{"formula": "rock-salt NaCl", "sg": "Fm-3m", "case": "(001) surface, 14.0 Å film", "experiment": "bulk NaCl (Fm-3m): band gap = 8.97 eV", "xc": "PBE0@PBE", "theoretical smallest direct gap [eV]": 7.165}
{"formula": "Hf1 Se1 Te1", "sg": "P2/m, No. 10", "case": "two-dimensional (2D) nanosheet, 2 layers", "xc": "LDA", "workfunction [eV]": 5.17}
{"formula": "Ge3 Si2 Sn1", "sg": "Imm2, No. 44", "case": "(010) surface plane, 18.2 Å film, hydrogen-capped", "xc": "PBE0@PBE", "theoretical smallest direct gap [eV]": 1.756}
{"formula": "Ag1 Cu1 Zn2", "sg": "P4/mmm, No. 123", "case": "(110) surface plane, 4.3 Å film", "xc": "PBE", "remark": "doubtful", "density of states N(E) averaged over approximately E_F ± 0.2 eV [states/eV per atom]": 0.369}
{"formula": "Cd1 S1", "sg": "P-3m1, No. 164", "case": "Sb replacing Cd (Sb_{Cd}), 1 in 18", "xc": "PBE", "substitution energy [eV]": 1.14}
{"formula": "Ge3N4", "sg": "I-43d", "xc": "AM05", "theoretical largest energy gap near the Fermi level [eV]": 1.390, "theoretical HOMO-LUMO gap [eV]": 1.390}
{"formula": "In", "sg": "I4/mmm, No. 139", "xc": "LDA", "density of states N(E) averaged over approximately E_F ± 0.4 eV [states/eV per atom]": 0.423}
{"formula": "InTe", "case": "sheet", "xc": "HSE06", "theoretical energy band gap [eV]": 2.04}
{"formula": "Al1 Ga1 In2 O6", "sg": "R3, No. 146", "case": "neutral antisite Ga on the Al sublattice (Ga_{Al}), 40-atom cell, from the pure elements", "xc": "PBE+D3", "remark": "doubtful: it includes the strain energy of another functional's geometry", "E_form [eV]": 2.89}
{"formula": "PtCuSn2", "sg": "P-3m1", "case": "(10-10) surface, 3.5 Å film", "xc": "PBE", "workfunction [eV]": 4.35}
{"formula": "La1 Lu1 O6 Y2", "sg": "P3m1, No. 156", "case": "Mg replacing Lu (Mg_{Lu}), 1 in 4", "xc": "PBEsol", "lattice constant a [angstrom]": 3.694, "c lattice constant [angstrom]": 11.60, "average distance from the impurity site to the 7 nearest atoms [angstrom]": 2.417, "relative change in volume per atom [%]": -0.253}
{"formula": "Al1 Ni1", "sg": "C2/m, No. 12", "case": "(100) surface plane, 16.0 Å film", "xc": "r2SCAN", "surface formation energy [J/m²]": 2.13}
{"formula": "HfO2", "sg": "Pbca", "case": "neutral O interstitial, 24-atom cell, O-rich", "xc": "PBEsol", "remark": "doubtful: it includes the strain energy of another functional's geometry", "E_form [eV]": 1.08}
{"formula": "Ga1 Ge1 Mn1", "sg": "P4/nmm, No. 129", "case": "Ti replacing Mn (Ti_{Mn}), 12.5% Ti", "xc": "TPSS", "density of states N(E) averaged over approximately E_F ± 0.4 eV [states/eV per atom]": 0.429, "spin polarization around the Fermi energy [%]": 16.26, "total spin magnetic moment of the cell [μB]": 15.59, "largest local spin magnetic moment μ_spin [μB]": 2.399}
{"formula": "H2 K1 Rb1", "sg": "P4/mmm, No. 123", "xc": "TPSS", "remark": "doubtful: it includes the strain energy of another functional's geometry", "enthalpy of mixing ΔH_mix from the Fm-3m end members RbH and KH [meV atom⁻¹]": 8.471}
{"formula": "Cd1 H2 O2", "case": "two-dimensional (2D) nanosheet", "xc": "LDA", "E_vac − E_CBM [eV]": 2.26}
{"formula": "Pb1 Se5 Sn4", "sg": "I4/mmm, No. 139", "case": "(100) surface plane, 4.2 Å film", "xc": "PBEsol", "IP [eV]": 4.75}
{"formula": "Pd1 S1 Se1", "sg": "Pca2_1, No. 29", "xc": "PBEsol", "mean atomic volume [A^3/atom]": 19.8}
{"formula": "C5 Si4 Sn1", "sg": "P3m1, No. 156", "xc": "PBEsol", "theoretical largest energy gap near the Fermi level [eV]": 0.732, "theoretical HOMO-LUMO gap [eV]": 0.732}
{"formula": "Ba1 Si1", "case": "(001) slab, about 10 Å thick, with Sr for the outermost Ba", "xc": "PBE", "density of states N(E) averaged over approximately E_F ± 0.2 eV [states/eV per atom]": 0.572}
{"formula": "Hf3 P2", "sg": "Pnma, No. 62", "case": "W replacing Hf (W_{Hf}) (site 1 of 3), 1 in 24", "xc": "optB86b-vdW", "remark": "doubtful: it includes the strain energy of another functional's geometry", "substitution energy [eV]": 2.04}
{"formula": "In2TeSe", "sg": "Cm", "case": "sheet, 2 layers", "xc": "LDA", "IP [eV]": 5.30}
{"formula": "4H-SiC", "experiment": "a = 3.073, c = 10.115 Å (4H), density = 3.21 g/cm³ (4H)", "xc": "PBEsol", "lattice constant a [angstrom]": 3.078, "c lattice constant [angstrom]": 10.08, "density [g/cm³]": 3.221, "mean nearest-neighbour (NN) spacing [angstrom]": 1.885, "shortest distance between non-H atoms [angstrom]": 1.883}
{"formula": "Ag2 In2 Se3 Te1", "sg": "Fmm2, No. 42", "xc": "PBEsol", "Se–neighbour distance averaged over the 4 closest atoms [angstrom]": 2.615}